α-cristobalite SiO2(101) slab bearing 4.9 fluorine atoms per square nanometer, recoil ejection of Si from the surface, PKA: Si with 4 Si–O bonds to the surface, depth from topmost atom: 2.44 Å, E_PKA = 32.23 eV, direction: outward normal, cell: 1.63 nm², temperature: 0 K, one trajectory
functional: r²SCAN molecular dynamics
restoring force on the silicon atom at t = 3.71 fs: 13.35 eV/Å
restoring force on the silicon atom at t = 7.8 fs: 4.57 eV/Å
restoring force on the silicon atom at t = 11.4 fs: 6.51 eV/Å
restoring force on the silicon atom at t = 16.03 fs: 7.77 eV/Å
restoring force on the silicon atom at t = 21.25 fs: 6.54 eV/Å
restoring force on the silicon atom at t = 27.21 fs: 6.21 eV/Å